Computed values

At the r2SCAN level, LiCaTa$_2$O$_6$F (Imma) shows a nearest neighbours (Ta–O) of 1.96 Å, a nearest neighbours (Li–F) of 2.19 Å and a nearest neighbours (Ca–F) of 2.29 Å.
At the r²SCAN+U shifted to the HSE06 gap level, BaGdFe$_2$O$_5$ (Pmma) shows a computed onset above band gap of 0.46 eV, an onset of direct absorption at 10 per μm of 3.28 eV, a direct absorption at 589 nm of 0.15 per μm and an efficiency of an ideal solar cell 0.5 μm thick by direct absorption of 7.9 %.